DFT results

Formula, Case, Theory, Remark, Result
a-InGaZnO₄, "Ga atom (bonded to 4 O at 1.84 to 1.88 Å), defect-free, quenched sample 6", r²SCAN, such values missed their lab check; a learned potential made the glass, quadrupole coupling C_Q of ⁷¹Ga 16.5 MHz; field-gradient asymmetry η 0.32
a-SiO₂ surface at a coverage of 4.1 OH/nm², "band of the Si-O stretch of O bonded to Hf and Si (mixed with the symmetric Hf-O stretch of O bonded to Hf and Si; motion of the slab's own bonds; the highest in wavenumber of 3 such; one mode per cell) at the reacting site after the step O-H* + (O)2HfCl2* → (O)3HfCl* + HCl (earlier: HfCl4 binds at O-H and loses Cl as HCl, then the grafted group loses Cl as HCl to another O-H), 1.5 nm² cell", GGA-PBEsol, "such values missed their lab check in r2SCAN+rVV10; one small patch, and a learned potential made the glass; the product may have lower forms", harmonic wavenumber 1070 cm-1
sphalerite-type Al₀.₆₇Sc₀.₃₃N in which compensating vacancies account for 4.17% of the cation positions and 4.17% of the N positions, "stress-free, one quasi-random Al30Sc16N46 cell", r2SCAN+rVV10, -, effective coordination number of Sc 3.8; mean bond length of Sc 2.080 Å; effective coordination number of Al 3.9; mean bond length of Al 1.896 Å; effective coordination number of N 3.6; mean bond length of N 1.937 Å
"slab model of the orthorhombic Pca21 Hf₀.₅Zr₀.₅O₂ (111) surface (free-standing, 3 cation layers)", "polar axis c, Hf and Zr in alternate planes, with 4 × (O replaced by 2 F) on each face per 45 Å² cell", HSE06 on r2SCAN+rVV10 geometries, not checked against measurements; it may have no barrier to the lower form; only metastable; the k-mesh can miss a band edge, "electron affinity (from the bulk band edge, polarization's positive face) 4.35 eV; electron affinity (from the bulk band edge, polarization's negative face) 4.17 eV"
a-InGaO (In:Ga = 3:1), "Ga atom (bonded to 5 O; 3.46 Å from the defect) at interstitial H (charge -1; as H on metal; nearest metals In at 1.8 Å, In at 2.0 Å, Ga at 3.3 Å, Ga at 3.4 Å and Ga at 3.5 Å)", r²SCAN, "such values missed their lab check; a learned potential made the glass; usually not the lowest form at this charge; includes a lasting rearrangement of the glass; the sign means little, as η is near 1", quadrupole coupling C_Q of ⁷¹Ga -17.9 MHz; field-gradient asymmetry η 0.93
extra H atom at an interstitial site near the amorphous ZrO₂/amorphous Al₂O₃ interface, "3.3 Å into the amorphous ZrO2 from interface 1, bonded to 1 O at charge +1, bonded to 2 Zr at charge -1", r²SCAN, one site in one model; shallow levels aren't counted, stable charge with the Fermi level at the VBM of amorphous ZrO2 1 e; stable charge with the Fermi level at the CBM of amorphous ZrO2 -1 e
Si-N bond-breaking step in wet etching of hydrogen-rich nitride or polysilazane by water alone (cluster model SiH₃-NHSiH₃), "3 further explicit waters, in pure water, associative path", ωB97M-V/SMD//B3LYP-D4, this method missed its lab check; ωB97M-V's Si-N barriers are far below those from measured etch rates, "Gibbs energy barrier at 25 °C (largest rise from the reactants or any minimum reached first) 99.1 kJ/mol; log10 of the Eyring rate per bond in s⁻¹ (25 °C, in pure water) -4.6"
asymmetric 61.9° grain boundary (1 -5 5)/(-7 -1 1) (Σ17) in fcc Au, -, r²SCAN, -, excess volume per area 0.22 Å; shortest Au-Au distance 2.76 Å